First-principles data

| Formula | Symmetry | System | Theory | Result |
|---|---|---|---|---|
| HfTe₆Ti₂ | P3̄1m, no. 162 | -3% biaxial strain in the (0001) plane, other dimensions held | r2SCAN+D3(BJ) | mean distance to the nearest neighbour 2.764 Å; shortest distance from Hf to its first shell of neighbours 2.820 Å; longest distance from Hf to its first shell of neighbours 2.820 Å |
| MoS₂Te₂Ti | P3m1, no. 156 | +1.5% shear strain between [11-20] and [0001] | r2SCAN+D3(BJ) | mean distance to the nearest neighbour 2.525 Å; shortest distance from Mo to its first shell of neighbours 2.445 Å; longest distance from Mo to its first shell of neighbours 2.721 Å |